Calculated properties

Calculations on diffusion of the interstitial N along the Σ9 (221)[1-10] symmetric tilt grain boundary in CsCl-type RuAl with r²SCAN (remark: not checked against measurements) yield a point-defect segregation energy from bulk RuAl (negative if exothermic) of -0.64 eV.
With GGA-PBEsol, we obtain for diffusion of the interstitial C along the coincidence interface of RuAl(110) with Si-terminated 3C-SiC(111) (matched at 13:20 surface cells, rotated by 16.1°, SiC strained by 0.8% and -1.3%) (remark: the same calculation in r2SCAN missed its lab check; an idealized interface) a point-defect segregation energy from bulk RuAl (negative if exothermic) of -0.07 eV.